DFT results

PBE0-D3(BJ) on r2SCAN+rVV10 geometries predicts that the reaction Si-C + HCl → Si-Cl + H-C of one molecule with one Si-C bond in hydrogenated amorphous silicon-carbon alloy (a-SiC:H) with 42 at.% H (model composition Si40C44H60) (one selected 1.88 Å bond with a low TS, the attacked Si bonded to 3 C and 1 Si, the leaving C bonded to 2 H and 2 Si at 111°, 111° and 112° to the bond) (remark: not checked against measurements; the glass is a bond-switching model) has an energy of the molecule beside the bond before it reacts (relative to the free gas and the empty glass) of -0.35 eV.
r2SCAN on r2SCAN+rVV10 geometries predicts that the reaction Si-O + H2 → Si-H + H-O of one molecule with one Si-O bond in densified amorphous SiO2 (at one 1.65 Å bond picked for a low product, with the attacked Si bonded to 4 O, and the leaving O to 2 Si at an angle of 124° to the bond) (remark: not checked against measurements; the glass is a bond-switching model) has an energy of the molecule beside the bond before it reacts (relative to the free gas and the empty glass) of 0.30 eV.
r2SCAN+rVV10 predicts that the reaction Zr-O + H2 → Zr-H + H-O of one molecule with one Zr-O bond in amorphous Zr2Al2O7 network (attack at the Zr of one ZrO7 unit, on a typical 2.21 Å bond whose leaving O is linked to 2 Al and 1 Zr at 97° and 139° to it) (remark: not checked against measurements; a learned potential made the glass; the search is unsure in glasses with a metal) has an energy of the molecule beside the bond before it reacts (relative to the free gas and the empty glass) of 1.08 eV.
PBE0-D3(BJ) on r2SCAN+rVV10 geometries gives the reaction Se-Se + HF → Se-F + H-Se of one molecule with one Se-Se bond in amorphous As2Se3 network (typical homopolar bond of 2.37 Å, target Se with 1 Se and 1 As neighbours, departing Se with 1 Se and 1 As neighbours, making 90° with the bond) (remark: not checked against measurements; a learned potential made the glass) an energy of the molecule beside the bond before it reacts (relative to the free gas and the empty glass) of -0.24 eV.
r2SCAN on r2SCAN+rVV10 geometries gives the reaction Si-C + HBr → Si-Br + H-C of one molecule with one Si-C bond in H-free amorphous silicon oxycarbide with 9 at.% C (Si42C10O64 model) (Si–C 1.85 Å, one bond taken as typical, target Si linked to 3 O and 1 C, outgoing C linked to 4 Si at 106°/114°/122° to the bond) (remark: not checked against measurements; the glass is a bond-switching model) an energy of the molecule beside the bond before it reacts (relative to the free gas and the empty glass) of -0.15 eV.
r2SCAN on r2SCAN+rVV10 geometries gives the reaction Si-O + HBr → Si-Br + H-O of one molecule with one Si-O bond in amorphous SiOₓ with x = 1.75 (modelled as Si40O70) (at one 1.63 Å bond picked as typical, with the attacked Si bonded to 4 O, and the leaving O to 2 Si at an angle of 137° to the bond) (remark: not checked against measurements; the glass is a bond-switching model) an energy of the molecule beside the bond before it reacts (relative to the free gas and the empty glass) of 0.18 eV.
r2SCAN+rVV10 gives the reaction Si-O + NH3 → Si-NH2 + H-O of one molecule with one Si-O bond in amorphous Y2Si2O7 network (attack on Si with 4 O ligands, at one bond of length 1.61 Å selected for a low TS, leaving O attached to 1 Si and 2 Y at 120° and 130° relative to the bond) (remark: not checked against measurements; a learned potential made the glass; other bonds change too; the search is unsure in glasses with a metal) an energy of the molecule beside the bond before it reacts (relative to the free gas and the empty glass) of -0.82 eV.